Computed values

Calculations on Zn3Ge5Re4O6N10 [No. 8] with DD-r2SCANH with spin-orbit coupling yield a theoretical electronic band gap of 2.7 eV.

With DD-RSH-CAM with spin-orbit coupling, we obtain for ordered AgIn0.5Al0.5O2 [No. 164] a theoretical electronic band gap of 2.8 eV.

With hybrid DFT (HSE06), we obtain for pyrochlore Gd2Ru2O7 a theoretical electronic band gap of 1.6 eV.

With hybrid DFT (HSE06), we obtain for ZrWMoO8 [No. 4] a theoretical electronic band gap of 2.8 eV.

Calculations on Na8Mg2In4SnGeTeSe4S11 [P1] with hybrid DFT (HSE06) yield a theoretical electronic band gap of 0.7 eV.

With DFT (r2SCAN), we obtain for Y2Mg2Ru [No. 139] a theoretical electronic band gap of 0.0 eV.

Calculations on RbAuO2 [No. 63] with G0W0 with spin-orbit coupling yield a theoretical electronic band gap of 4.1 eV.

With DD-r2SCANH with spin-orbit coupling, we obtain for Al2TeO6 [No. 162] a theoretical electronic band gap of 5.0 eV.

With DFT (r2SCAN), we obtain for InAl2P3 [Cc] a theoretical electronic band gap of 2.0 eV.

Calculations on Ta4Ru2Rh7Pt7 [P4/mmm] with DFT (r2SCAN) yield a theoretical electronic band gap of 0.0 eV.

Calculations on Ti8Sn15TeO48 [Cmm2] with hybrid DFT (HSE06) yield a theoretical electronic band gap of 2.4 eV.

Calculations on Y8(CN2)3N6 [P21/m] with hybrid DFT (HSE06) yield a theoretical electronic band gap of 2.6 eV.